| Compound | System | Theory | Remark | Contribution of the assigned motion to the band [%] |
|---|---|---|---|---|
| OH-terminated α-cristobalite SiO₂(101) with 4.9 single Si-OH groups per nm² | band of the skeletal bend at Mo bonded to three N and O (mixed with the skeletal bend at N bonded to two C and Mo; 2 modes per cell) at the reacting site before the step O-Mo(NMe2)3* → O-MoH(NMe2)2* + MeN=CH2 (earlier: Mo(NMe2)4 binds at O-H and loses NMe2 as HNMe2), 1.6 nm² cell | r2SCAN+rVV10 | less sure, as it couples to atoms that were held | 40 |